amorphous In-Ga-Zn-O (In:Ga:Zn = 2:2:1), defect-free by LAK on r2SCAN geometries (remark: such values missed their lab check; a learned potential made the glass) => mean size of the quadrupole coupling C_Q of ¹⁷O (mean over 8 quenched samples) 3.71 MHz, mean size of the quadrupole coupling C_Q of ¹⁷O (lowest of 8 quenched samples) 3.47 MHz, mean size of the quadrupole coupling C_Q of ¹⁷O (highest of 8 quenched samples) 3.83 MHz, scatter (1σ) of the mean size of the quadrupole coupling C_Q of ¹⁷O (over 8 quenched samples) 0.14 MHz, mean size of the quadrupole coupling C_Q of ⁶⁷Zn (mean over 8 quenched samples) 20.6 MHz, mean size of the quadrupole coupling C_Q of ⁶⁷Zn (lowest of 8 quenched samples) 17.3 MHz
amorphous In-Ga oxide (In:Ga = 1:1), 108 O atoms, defect-free, quenched sample 2 by LAK on r2SCAN geometries (remark: such values missed their lab check; a learned potential made the glass) => mean size of the quadrupole coupling C_Q of ¹⁷O (over all) 3.77 MHz, mean size of the quadrupole coupling C_Q of ¹⁷O (over the 64 bonded to 3 metals) 4.63 MHz, mean size of the quadrupole coupling C_Q of ¹⁷O (over the 44 bonded to 4 metals) 2.52 MHz
InGaZnO$_4$ in a low-density amorphous state at 5.53 g/cm³, 96 O atoms, defect-free, quenched sample 2 by r2SCAN (remark: such values missed their lab check; a learned potential made the glass) => mean size of the quadrupole coupling C_Q of ¹⁷O (over all) 3.72 MHz, mean size of the quadrupole coupling C_Q of ¹⁷O (over the 49 bonded to 3 metals) 4.63 MHz, mean size of the quadrupole coupling C_Q of ¹⁷O (over the 47 bonded to 4 metals) 2.77 MHz
amorphous In-Ga-Zn-O (In:Ga:Zn = 3:1:2), 96 O atoms, defect-free, quenched sample 1 by r2SCAN (remark: such values missed their lab check; a learned potential made the glass) => mean size of the quadrupole coupling C_Q of ¹⁷O (over all) 3.37 MHz, mean size of the quadrupole coupling C_Q of ¹⁷O (over the 38 bonded to 3 metals) 4.78 MHz, mean size of the quadrupole coupling C_Q of ¹⁷O (over the 58 bonded to 4 metals) 2.44 MHz
amorphous In-Ga-Zn oxide (In:Ga:Zn = 1:1:4), 84 O atoms, defect-free, quenched sample 1 by LAK on r2SCAN geometries (remark: such values missed their lab check; a learned potential made the glass) => mean size of the quadrupole coupling C_Q of ¹⁷O (over all) 2.93 MHz, mean size of the quadrupole coupling C_Q of ¹⁷O (over the 26 bonded to 3 metals) 4.20 MHz, mean size of the quadrupole coupling C_Q of ¹⁷O (over the 58 bonded to 4 metals) 2.36 MHz
amorphous In-Ga-Zn-O (In:Ga:Zn = 1:3:2), 96 O atoms, defect-free, quenched sample 5 by r2SCAN (remark: such values missed their lab check; a learned potential made the glass) => mean size of the quadrupole coupling C_Q of ¹⁷O (over all) 4.15 MHz, mean size of the quadrupole coupling C_Q of ¹⁷O (over the 65 bonded to 3 metals) 4.92 MHz, mean size of the quadrupole coupling C_Q of ¹⁷O (over the 30 bonded to 4 metals) 2.45 MHz
non-crystalline In-Zn oxide of metal composition In:Zn = 2:1, 96 O atoms, defect-free, quenched sample 2 by r2SCAN (remark: such values missed their lab check; a learned potential made the glass) => mean size of the quadrupole coupling C_Q of ¹⁷O (over all) 2.65 MHz, mean size of the quadrupole coupling C_Q of ¹⁷O (over the 20 bonded to 3 metals) 4.17 MHz, mean size of the quadrupole coupling C_Q of ¹⁷O (over the 75 bonded to 4 metals) 2.24 MHz
a-Ga$_2$O$_3$, defect-free by r2SCAN with semicore states (remark: such values missed their lab check; a learned potential made the glass) => mean size of the quadrupole coupling C_Q of ¹⁷O (mean over 4 quenched samples) 5.09 MHz, mean size of the quadrupole coupling C_Q of ¹⁷O (lowest of 4 quenched samples) 5.00 MHz, mean size of the quadrupole coupling C_Q of ¹⁷O (highest of 4 quenched samples) 5.20 MHz, scatter (1σ) of the mean size of the quadrupole coupling C_Q of ¹⁷O (over 4 quenched samples) 0.09 MHz, mean size of the quadrupole coupling C_Q of ⁷¹Ga (mean over 4 quenched samples) 17.8 MHz, mean size of the quadrupole coupling C_Q of ⁷¹Ga (lowest of 4 quenched samples) 17.4 MHz
a-In$_2$O$_3$, defect-free by LAK on r2SCAN geometries (remark: such values missed their lab check; a learned potential made the glass) => mean size of the quadrupole coupling C_Q of ¹⁷O (mean over 4 quenched samples) 2.88 MHz, mean size of the quadrupole coupling C_Q of ¹⁷O (lowest of 4 quenched samples) 2.73 MHz, mean size of the quadrupole coupling C_Q of ¹⁷O (highest of 4 quenched samples) 3.07 MHz, scatter (1σ) of the mean size of the quadrupole coupling C_Q of ¹⁷O (over 4 quenched samples) 0.14 MHz
amorphous In-Ga-Zn oxide (In:Ga:Zn = 2:1:1), 99 O atoms, defect-free, quenched sample 2 by r2SCAN (remark: such values missed their lab check; a learned potential made the glass) => mean size of the quadrupole coupling C_Q of ¹⁷O (over all) 3.32 MHz, mean size of the quadrupole coupling C_Q of ¹⁷O (over the 42 bonded to 3 metals) 4.53 MHz, mean size of the quadrupole coupling C_Q of ¹⁷O (over the 57 bonded to 4 metals) 2.43 MHz
non-crystalline In-Zn oxide of metal composition In:Zn = 1:5, 78 O atoms, defect-free, quenched sample 1 by HSE06 on r2SCAN geometries (remark: such values missed their lab check; a learned potential made the glass) => mean size of the quadrupole coupling C_Q of ¹⁷O (over all) 2.51 MHz, mean size of the quadrupole coupling C_Q of ¹⁷O (over the 6 bonded to 3 metals) 3.88 MHz, mean size of the quadrupole coupling C_Q of ¹⁷O (over the 67 bonded to 4 metals) 2.43 MHz, mean size of the quadrupole coupling C_Q of ¹⁷O (over the 5 bonded to 5 metals) 1.99 MHz
amorphous In-Ga-Zn-O (In:Ga:Zn = 5:1:3), 96 O atoms, defect-free, quenched sample 2 by r2SCAN (remark: such values missed their lab check; a learned potential made the glass) => mean size of the quadrupole coupling C_Q of ¹⁷O (over all) 3.11 MHz, mean size of the quadrupole coupling C_Q of ¹⁷O (over the 31 bonded to 3 metals) 4.56 MHz, mean size of the quadrupole coupling C_Q of ¹⁷O (over the 61 bonded to 4 metals) 2.46 MHz, mean size of the quadrupole coupling C_Q of ¹⁷O (over the 4 bonded to 5 metals) 1.76 MHz
amorphous In-Ga-Zn-O (In:Ga:Zn = 10:1:1), 105 O atoms, defect-free, quenched sample 1 by HSE06 on r2SCAN geometries (remark: such values missed their lab check; a learned potential made the glass) => mean size of the quadrupole coupling C_Q of ¹⁷O (over all) 3.20 MHz, mean size of the quadrupole coupling C_Q of ¹⁷O (over the 38 bonded to 3 metals) 4.73 MHz, mean size of the quadrupole coupling C_Q of ¹⁷O (over the 67 bonded to 4 metals) 2.33 MHz
amorphous In-Ga-Zn-O (In:Ga:Zn = 4:1:1), defect-free by r2SCAN with semicore states (remark: such values missed their lab check; a learned potential made the glass) => mean size of the quadrupole coupling C_Q of ¹⁷O (mean over 4 quenched samples) 3.21 MHz, mean size of the quadrupole coupling C_Q of ¹⁷O (lowest of 4 quenched samples) 2.97 MHz, mean size of the quadrupole coupling C_Q of ¹⁷O (highest of 4 quenched samples) 3.37 MHz, scatter (1σ) of the mean size of the quadrupole coupling C_Q of ¹⁷O (over 4 quenched samples) 0.17 MHz, mean size of the quadrupole coupling C_Q of ⁶⁷Zn (mean over 4 quenched samples) 25.0 MHz, mean size of the quadrupole coupling C_Q of ⁶⁷Zn (lowest of 4 quenched samples) 22.4 MHz
non-crystalline In-Zn oxide of metal composition In:Zn = 1:2, 84 O atoms, defect-free, quenched sample 2 by r2SCAN (remark: such values missed their lab check; a learned potential made the glass) => mean size of the quadrupole coupling C_Q of ¹⁷O (over all) 2.73 MHz, mean size of the quadrupole coupling C_Q of ¹⁷O (over the 12 bonded to 3 metals) 4.03 MHz, mean size of the quadrupole coupling C_Q of ¹⁷O (over the 69 bonded to 4 metals) 2.54 MHz, mean size of the quadrupole coupling C_Q of ¹⁷O (over the 3 bonded to 5 metals) 1.78 MHz